DFT (r2SCAN) predicts that Cr2VSe4 [C2/m] (at 600 K) has a frequency below which heat is carried in 100 nm grains (50%) of 75 cm-1 and a frequency below which heat is carried in 100 nm grains (90%) of 147 cm-1.
r²SCAN+U gives trigonal CoPtF$_6$ [No. 163] (at 300 K) a frequency below which heat is carried in 100 nm grains (50%) of 66 cm-1 and a frequency below which heat is carried in 100 nm grains (90%) of 177 cm-1.
DFT (r2SCAN) gives orthorhombic Ba$_2$MoO$_5$ [No. 33] (at 300 K) a frequency below which heat is carried in 100 nm grains (50%) of 47 cm-1 and a frequency below which heat is carried in 100 nm grains (90%) of 283 cm-1.
r²SCAN+rVV10 gives orthorhombic Rb$_2$CoSe$_2$ [No. 72] (at 300 K) a frequency below which heat is carried in 100 nm grains (50%) of 36 cm-1 and a frequency below which heat is carried in 100 nm grains (90%) of 86 cm-1.
DFT (r2SCAN) predicts that monoclinic BaCaFeN$_2$ [No. 12] (at 300 K) has a frequency below which heat is carried in 100 nm grains (50%) of 58 cm-1 and a frequency below which heat is carried in 100 nm grains (90%) of 134 cm-1.
DFT (r2SCAN) predicts that triclinic Ca$_3$Cr$_3$N$_5$ [No. 2] (at 300 K) has a frequency below which heat is carried in 100 nm grains (50%) of 67 cm-1 and a frequency below which heat is carried in 100 nm grains (90%) of 214 cm-1.
r²SCAN+U predicts that PdCrF6 [P-1] (at 300 K) has a frequency below which heat is carried in 100 nm grains (50%) of 83 cm-1 and a frequency below which heat is carried in 100 nm grains (90%) of 198 cm-1.
DFT (r2SCAN) predicts that orthorhombic In$_2$GeS$_4$ [No. 62] (at 600 K) has a frequency below which heat is carried in 100 nm grains (50%) of 46 cm-1 and a frequency below which heat is carried in 100 nm grains (90%) of 105 cm-1.
DFT (r2SCAN) gives La2Mn2O3Se2 [I4/mmm] (at 300 K) a frequency below which heat is carried in 100 nm grains (50%) of 102 cm-1 and a frequency below which heat is carried in 100 nm grains (90%) of 361 cm-1.
DFT (r2SCAN) predicts that rhombohedral AuAlS$_2$ [No. 166] (at 600 K) has a frequency below which heat is carried in 100 nm grains (50%) of 104 cm-1 and a frequency below which heat is carried in 100 nm grains (90%) of 244 cm-1.
r²SCAN+U predicts that orthorhombic GaVO$_3$ [No. 63] (at 300 K) has a frequency below which heat is carried in 100 nm grains (50%) of 143 cm-1 and a frequency below which heat is carried in 100 nm grains (90%) of 295 cm-1.
DFT (r2SCAN) gives Y3In5O12 [Ia-3d] (at 300 K) a frequency below which heat is carried in 100 nm grains (50%) of 42 cm-1 and a frequency below which heat is carried in 100 nm grains (90%) of 169 cm-1.
DFT (r2SCAN) gives monoclinic Eu$_3$(BO$_3$)$_2$ [No. 15] (at 600 K) a frequency below which heat is carried in 100 nm grains (50%) of 50 cm-1 and a frequency below which heat is carried in 100 nm grains (90%) of 139 cm-1.
DFT (r2SCAN) predicts that orthorhombic VRhAs [No. 62] (at 300 K) has a frequency below which heat is carried in 100 nm grains (50%) of 89 cm-1 and a frequency below which heat is carried in 100 nm grains (90%) of 182 cm-1.
DFT (r2SCAN) gives NiInCr4S8 [F-43m] (at 300 K) a frequency below which heat is carried in 100 nm grains (50%) of 74 cm-1 and a frequency below which heat is carried in 100 nm grains (90%) of 190 cm-1.
r²SCAN+U predicts that triclinic MnInCr$_2$O$_6$ [No. 1] (at 600 K) has a frequency below which heat is carried in 100 nm grains (50%) of 89 cm-1 and a frequency below which heat is carried in 100 nm grains (90%) of 284 cm-1.
DFT (r2SCAN) gives orthorhombic GdCuO$_3$ [No. 62] (at 600 K) a frequency below which heat is carried in 100 nm grains (50%) of 77 cm-1 and a frequency below which heat is carried in 100 nm grains (90%) of 258 cm-1.
DFT (r2SCAN) predicts that tetragonal Ba$_2$ZnS$_2$F$_2$ [No. 115] (at 300 K) has a frequency below which heat is carried in 100 nm grains (50%) of 67 cm-1 and a frequency below which heat is carried in 100 nm grains (90%) of 206 cm-1.
DFT (r2SCAN) gives trigonal BiSnSbO$_6$ [No. 163] (at 600 K) a frequency below which heat is carried in 100 nm grains (50%) of 74 cm-1 and a frequency below which heat is carried in 100 nm grains (90%) of 432 cm-1.
DFT (r2SCAN) gives triclinic SrMgSn(PO$_4$)$_2$ [No. 2] (at 300 K) a frequency below which heat is carried in 100 nm grains (50%) of 44 cm-1 and a frequency below which heat is carried in 100 nm grains (90%) of 185 cm-1.
DFT (r2SCAN) predicts that triclinic ZnGa$_2$Se$_3$S [No. 1] (at 600 K) has a frequency below which heat is carried in 100 nm grains (50%) of 50 cm-1 and a frequency below which heat is carried in 100 nm grains (90%) of 85 cm-1.
r²SCAN+U+rVV10 predicts that triclinic V$_2$Te$_2$O$_7$F$_2$ [No. 2] (at 300 K) has a frequency below which heat is carried in 100 nm grains (50%) of 63 cm-1 and a frequency below which heat is carried in 100 nm grains (90%) of 359 cm-1.
DFT (r2SCAN) predicts that monoclinic GaAl$_2$N$_3$ [No. 8] (at 600 K) has a frequency below which heat is carried in 100 nm grains (50%) of 170 cm-1 and a frequency below which heat is carried in 100 nm grains (90%) of 384 cm-1.
r²SCAN+U gives monoclinic GdV(PO$_4$)$_2$ [No. 5] (at 300 K) a frequency below which heat is carried in 100 nm grains (50%) of 82 cm-1 and a frequency below which heat is carried in 100 nm grains (90%) of 367 cm-1.
r²SCAN+rVV10 predicts that rhombohedral CdIn$_4$P$_4$S [No. 160] (at 300 K) has a frequency below which heat is carried in 100 nm grains (50%) of 66 cm-1 and a frequency below which heat is carried in 100 nm grains (90%) of 122 cm-1.
r²SCAN+rVV10 predicts that rhombohedral PbBi$_6$Te$_{10}$ [No. 166] (at 300 K) has a frequency below which heat is carried in 100 nm grains (50%) of 32 cm-1 and a frequency below which heat is carried in 100 nm grains (90%) of 89 cm-1.
DFT (r2SCAN) predicts that tetragonal Hf$_2$TiO$_6$ [No. 136] (at 600 K) has a frequency below which heat is carried in 100 nm grains (50%) of 88 cm-1 and a frequency below which heat is carried in 100 nm grains (90%) of 301 cm-1.
r²SCAN+rVV10 gives trigonal Ca$_2$Bi$_2$Se$_5$ [No. 164] (at 300 K) a frequency below which heat is carried in 100 nm grains (50%) of 51 cm-1 and a frequency below which heat is carried in 100 nm grains (90%) of 137 cm-1.
DFT (r2SCAN) gives SmPO4 [P6422] (at 300 K) a frequency below which heat is carried in 100 nm grains (50%) of 64 cm-1 and a frequency below which heat is carried in 100 nm grains (90%) of 242 cm-1.
DFT (r2SCAN) gives orthorhombic Sr$_2$SnS$_3$F$_2$ [No. 62] (at 300 K) a frequency below which heat is carried in 100 nm grains (50%) of 53 cm-1 and a frequency below which heat is carried in 100 nm grains (90%) of 204 cm-1.
r²SCAN+U gives rhombohedral CoGe(BO$_3$)$_2$ [No. 148] (at 300 K) a frequency below which heat is carried in 100 nm grains (50%) of 139 cm-1 and a frequency below which heat is carried in 100 nm grains (90%) of 298 cm-1.
r²SCAN+U predicts that orthorhombic vanadium(II) oxide [No. 59] (at 300 K) has a frequency below which heat is carried in 100 nm grains (50%) of 170 cm-1 and a frequency below which heat is carried in 100 nm grains (90%) of 277 cm-1.